Calculated properties

At the transition-state theory on r²SCAN+rVV10 (no better than guessing on published processes) level, the initial uptake of bis(ethylcyclopentadienyl)ruthenium after the inhibitor hexanethiol (100 Pa; a layer with a one-molecule gap in each cell wherever it stays) on bare Cu(111) versus methylated amorphous SiO$_2$ (SiOCH model) with 2.8 Si-CH$_3$ per nm² and 1.4 OH per nm² (precursor at 10 Pa) (remark: this method missed its lab check on sticking probabilities; first steps on ideal surfaces, not a film's selectivity; one patch of a glass that a learned potential made; the slab may have a lower form; this approach missed its lab check on selectivity; uptake on Cu(111) is rough; uptake on SiOCH may be too high) shows a log10 of the uptake selectivity for Cu(111) over SiOCH (ratio of rates) at 250 °C of -5.8.